First-principles data

HSE gives SnZn₂Te₂Se₂ [P2] (at 4 GPa) a volume of 27 Å³ per atom. r2SCAN+SOC predicts that BiSrS₂Cl [C2/m] (remark: doubtful: it includes the strain energy of another functional's geometry) has a formation energy of -1.5 eV per atom. r²SCAN gives AuIn₄Sb₅ [I4̄] (remark: doubtful: the k-mesh, or the interpolation on it, may be too coarse) a lattice constant a of 10.42 Å and a lattice constant c of 6.235 Å. GGA-PBEsol predicts that ZnNbSc₂ [P4/mmm] has a formation energy of -0.1 eV per atom. GGA-PBEsol predicts that SbAl₃P₄ [P3m1] has a lowest optical phonon at the zone centre (negative if imaginary) of -37.61 cm⁻¹. r2SCAN+rVV10 predicts that In₂CdSiP₄ [I4̄2m] has a formation energy of -0.3 eV per atom. HSE gives PbSi₄GeC₄ [Cm] a volume of 13 Å³ per atom. MACE-MPA-0 (machine-learned potential) predicts that Hf₃MgAs₄ [Pm3̄m] has a longitudinal speed of sound in a polycrystal of 4.638 km/s, a transverse speed of sound in a polycrystal of 2.655 km/s and an elastic Debye temperature of 324.1 K.